TbRuGa3 [Pm-3m], neutral Ru vacancy, 30-atom cell
functional: r²SCAN
density of electronic states g(E) within roughly 0.4 eV on either side of the Fermi level: 0.494 states/eV per atom
electron spin polarization in an energy window around E_F: -22.27 %
total magnetic moment per cell: 36.17 μB
maximum site-projected spin moment: 5.882 μB

TiC2O6 [P21/c], Zr_Ti, 1 in 4
functional: HSE
calculated max. energy gap near E_F: 3.608 eV
calculated energy gap between occupied and unoccupied states: 3.608 eV

Pd7Cr3 [C2/m]
functional: r²SCAN+rVV10
remark: not the ground state; doubtful: it includes the strain energy of another functional's geometry
ΔE_f: -0.11 eV/atom

(010)-oriented TiZr2N2 surface [C2/m], 4.6 Å film
functional: HSE
density of electronic states g(E) within roughly 0.2 eV on either side of the Fermi level: 0.350 states/eV per atom

ZrSnO4 [C2/c], (001) surface, 3.8 Å film
functional: HISS
IP: 8.33 eV

(110)-oriented CuPt4 surface [I4/m], 8.6 Å film
functional: GGA-PBEsol
surface formation energy: 2.50 J m⁻²

MnReIr8 [P4/m]
functional: LAK
remark: doubtful: it includes the strain energy of another functional's geometry
ΔE_f: -0.14 eV/atom

Ta4Se3S3 [Pm]
functional: PET-OMat-S (machine-learned potential)
K_0: 83 GPa

MnNi3Se6 [R-3]
functional: MACE-MPA-0 (machine-learned potential)
volume per atom: 18.3 A^3/atom

Zn3Cd4SeTe6 [R3m], V_Te (q = 0) (site 4 of 6), 42-atom cell
functional: r²SCAN
mean outward displacement of first-shell atoms from the defect site: -0.326 Å
maximum host-atom displacement: 1.110 Å

Hf2Fe7 [C2/m]
functional: GGA-PBEsol
lattice parameter a: 4.735 Å
lattice constant b: 8.195 Å
c: 6.156 Å

Ti3Pt2PdZn2Al [Amm2], Mn substituting for Ti (site 1 of 2), 11.1% Mn
functional: PBEsol+DMFT
largest local d moment surviving at long times in the paramagnet: 3.476 μB
highest instantaneous on-site magnetic moment of the d electrons: 3.639 μB

NbV3B4 [Cm]
functional: r²SCAN
avg. distance from Nb to its 7 NNs: 2.329 Å
avg. distance from V to its 7 NNs: 2.300 Å

Sn2PbSe2Te [P3m1]
functional: PET-OMat-S (machine-learned potential)
elastic stiffness constant C44: 7.52 GPa
Poisson's ratio (Voigt–Reuss–Hill average): 0.353
polycrystalline longitudinal sound velocity: 2.584 km s⁻¹
transverse sound velocity v_t of the polycrystalline aggregate: 1.230 km s⁻¹
Θ_D (elastic): 132.1 K

(10-10)-oriented Al3NiCa3Si2 surface [P-62m], 5.9 Å film
functional: HISS
workfunction: 3.49 eV

Na2TcI6 [R-3], Br substituting for I, 1 in 24
functional: optB88-vdW
density of electronic states g(E) within roughly 0.4 eV on either side of the Fermi level: 0.832 states/eV per atom

InZnVF6 [P312], (11-20) surface, 8.0 Å film
functional: r²SCAN
total magnetic moment per atom: 0.22 μB per atom

(10-10)-oriented Zn3Cu2AuHf3 surface [P-62m], 12.0 Å film
functional: BEEF-vdW
workfunction: 4.04 eV

PbSe2 [I4/mcm]
functional: MACE-MPA-0 (machine-learned potential)
volume per atom: 27.4 A^3/atom

CaSrBa2Li4P4 [C2/m]
functional: GGA-PBEsol
remark: doubtful
m_e*: 0.44 m_0

Cu6Ca2P5 [I4/mmm], V_P (q = 0) (site 1 of 3), 26-atom cell, from the pure elements
functional: r²SCAN
formation energy E_f: 1.71 eV

GaZnMoTa2 [Pmc21]
functional: r²SCAN
ΔE_f: -0.13 eV/atom

(10-10)-oriented AlNiGd surface [P-62m], 11.8 Å film
functional: GGA-PBEsol
nearest-neighbor distance averaged over all atoms: 2.620 Å
z_max − z_min of the slab's atomic positions: 10.80 Å
shortest interatomic contact: 2.484 Å

La2AgSn2 [P4/mbm], (100) surface, 7.6 Å film
functional: HSE
workfunction: 2.71 eV

(11-20)-oriented MoV6 surface [R-3], 16.7 Å film
functional: vdW-DF-cx
density of electronic states g(E) within roughly 0.2 eV on either side of the Fermi level: 1.506 states/eV per atom

monoclinic NaOH [P21/m], neutral H vacancy, 24-atom cell
functional: GGA-PBEsol
total magnetic moment per cell: 1 μB
maximum site-projected spin moment: 0.711 μB

Sn3CdTe4 [P4/mmm]
functional: GGA-PBEsol
density of electronic states g(E) within roughly 0.2 eV on either side of the Fermi level: 0.188 states/eV per atom
shear modulus (VRH average): 23.36 GPa
Young's modulus E in the Hill approximation: 60.44 GPa
elastic stiffness constant C11: 77.20 GPa
elastic stiffness constant C12: 51.03 GPa
elastic stiffness constant C13: 18.08 GPa

(110)-oriented IrMnHf2 surface [P4/mmm], 11.2 Å film
functional: r²SCAN
surface formation energy: 1.93 J m⁻²

(111)-oriented ReTl2Cl6 surface [Fm-3m], 22.5 Å film
functional: HSE
remark: not the ground state
maximum site-projected spin moment: 2.097 μB

Bi2TeSe2 [Cm]
functional: SCAN+rVV10
ΔE_f: -0.24 eV/atom
experimental value: Bi2TeSe2 (R-3m): formation enthalpy = -128 kJ/mol

(100)-oriented SnZn2SiAs4 surface [I-42m], 5.7 Å film
functional: GGA-PBEsol
surface formation energy: 0.74 J m⁻²

MgZr5Zn4 [P4/mmm], (101) surface, 9.7 Å film
functional: HSE
workfunction: 3.83 eV